First-principles data

Au2HgSiS3Se in Cm, #8 was studied in DFT (PBEsol), where its crystallographic density Dx equals 7.465 g/cm³, its average nearest-neighbor distance ⟨dNN⟩ equals 2.269 Å, its a equals 8.312 Å and its β (conventional cell) equals 126.5 °.
Experimentally, MgY (Pm-3m) has a = 3.79 Å (CsCl type, 298 K). B2 MgY in Pm-3m was studied in r2SCAN meta-GGA, where its crystallographic density Dx equals 3.386 g/cm³, its average nearest-neighbor distance ⟨dNN⟩ equals 3.304 Å, its a equals 3.815 Å and its average Y-site bond length (8 nearest neighbors) equals 3.304 Å.
Within r2SCAN meta-GGA, PtPd6Cd in P4/mmm, #123 is found to have a crystallographic density Dx of 12.68 g/cm³, an average nearest-neighbor distance ⟨dNN⟩ of 2.779 Å, an a of 3.930 Å, a lattice constant c of 8.023 Å and an average Cd-site bond length (12 nearest neighbors) of 2.816 Å.
ordered Hf1.5Ti0.5Fe in Amm2, #38 was studied in DFT (PBEsol), where its crystallographic density Dx equals 11.83 g/cm³, its average nearest-neighbor distance ⟨dNN⟩ equals 2.655 Å, its a equals 4.392 Å, its unit-cell parameter b equals 4.395 Å, its lattice constant c equals 10.11 Å and its average Fe-site bond length (8 nearest neighbors) equals 2.668 Å.
SnCuO2 in P2_1/m, #11 was studied in r2SCAN meta-GGA, where its crystallographic density Dx equals 6.802 g/cm³, its average nearest-neighbor distance ⟨dNN⟩ equals 1.976 Å, its a equals 4.564 Å, its unit-cell parameter b equals 3.311 Å, its lattice constant c equals 6.966 Å and its β (conventional cell) equals 96.30 °.
Within r2SCAN meta-GGA, Ti3NbCN3 in Amm2, #38 is found to have a crystallographic density Dx of 6.051 g/cm³, an average nearest-neighbor distance ⟨dNN⟩ of 2.119 Å, an a of 3.035 Å, a unit-cell parameter b of 6.092 Å, a lattice constant c of 8.626 Å and an average Ti-site bond length (6 nearest neighbors) of 2.142 Å.
Within r2SCAN meta-GGA, Ta2CN in P4/mmm, #123 is found to have a crystallographic density Dx of 14.76 g/cm³, an average nearest-neighbor distance ⟨dNN⟩ of 2.217 Å, an a of 3.136 Å, a lattice constant c of 4.438 Å and a minimum nearest-neighbour distance for Ta of 2.217 Å.
RhNiCu2Al4 in Immm was studied in r2SCAN meta-GGA, where its crystallographic density Dx equals 6.482 g/cm³, its average nearest-neighbor distance ⟨dNN⟩ equals 2.534 Å, its a equals 5.861 Å, its unit-cell parameter b equals 5.881 Å and its lattice constant c equals 11.79 Å.
Within r2SCAN+rVV10, YInSTe in R-3m, #166 is found to have a crystallographic density Dx of 5.130 g/cm³, an average nearest-neighbor distance ⟨dNN⟩ of 2.914 Å, an a of 4.431 Å, a lattice constant c of 41.50 Å and an average In-site bond length (4 nearest neighbors) of 3.246 Å.
Within rVV10, FeNb2Se6 in C2/m, #12 is found to have a crystallographic density Dx of 5.854 g/cm³, an average nearest-neighbor distance ⟨dNN⟩ of 2.518 Å, an a of 12.79 Å, a unit-cell parameter b of 3.423 Å, a lattice constant c of 10.54 Å and a β (conventional cell) of 118.5 °.
Within DFT (PBEsol), EuNiSi3 in I4mm, #107 is found to have a crystallographic density Dx of 6.184 g/cm³, an average nearest-neighbor distance ⟨dNN⟩ of 2.411 Å, an a of 4.092 Å, a lattice constant c of 9.457 Å and an average distance from the Si site to its first coordination shell of 2.268 Å.
Experiment gives Si (phase not stated) a density of 2.33 g/cm³ (77 K). Within r2SCAN+rVV10, silicon in Cmcm, #63 is found to have a crystallographic density Dx of 2.943 g/cm³, an average nearest-neighbor distance ⟨dNN⟩ of 2.520 Å, an a of 3.496 Å, a unit-cell parameter b of 3.636 Å, a lattice constant c of 4.987 Å and a minimum nearest-neighbour distance for Si of 2.520 Å.